Calculated properties

Calculations on a surface O atom (bonded to Ir, and to C of the adsorbate; 0.8 Å above the adsorbate-free surface's top heavy atom) beside intact adsorbed pyrrole on Ir(111)-(2×2) with 0.25 ML of O in fcc sites (coverage 0.98 per nm²) with r2SCAN+rVV10 (remark: a bond of the surface opens) yield an O–Ir bond length of 2.05 angstrom and an O–C bond length to the adsorbate of 1.34 angstrom.